Simulation summary

[hybrid DFT (HSE06)] interstitial C atom close to the interface between Al2O3 and 4H-SiC(0001), 1.0 Å into the amorphous Al2O3 from interface 1, the Si face, (0001), of 4H-SiC against Al2O3, bonded to 1 O + 1 Si at charge +2, bonded to 1 Al + 1 H + 1 O + 1 Si at charge -2 (remark: one site in one model; shallow levels aren't counted; includes a wider rearrangement of the stack; the defect moves or rebonds away from this site): favored charge state with the Fermi energy at the 4H-SiC VBM = 2 e, q(E_F = E_C), 4H-SiC = -2 e
[hybrid DFT (HSE06)] interstitial C near the interface of SiO2 on the polar faces of 4H-SiC (model 3), 0.9 Å into the amorphous SiO2 from interface 1, the Si face, (0001), of 4H-SiC against SiO2, bonded to 1 C + 1 H at charge +2, bonded to 1 C + 1 H + 1 Si at charge -2 (remark: one site in one model; shallow levels aren't counted; the defect moves or rebonds away from this site): favored charge state with the Fermi energy at the 4H-SiC VBM = 2 e, q(E_F = E_C), 4H-SiC = 0.00 e